formula	case	theory	remark	intrinsic-atomic-orbital (IAO) charge of In (ground state) [e]
amorphous Al2O3 on amorphous In3GaZn2O8	In atom (bonded to 6 O at 2.14 to 2.24 Å; 2.8 Å into the amorphous In3GaZn2O8 from the interface) in a stack	HSE06	one small model of the interface	1.28
Al2O3 on In0.5Ga0.5As(001) with cation termination	In atom (bonded to 3 As at 2.67 to 2.72 Å and 1 In at 3.08 Å; 2.2 Å from the defect's centre; 6.1 Å into the In0.5Ga0.5As from the interface) at an As vacancy (charge +1; 4.8 Å into the In0.5Ga0.5As from the interface) in a stack	HSE06	one small model of the interface; the alloy is an ordered stand-in	0.14
HfO2 on In-terminated InP(001)	In atom (bonded to 4 P at 2.54 to 2.55 Å; 6.5 Å into the InP from the interface) in a stack	HSE06	one small model of the interface	0.32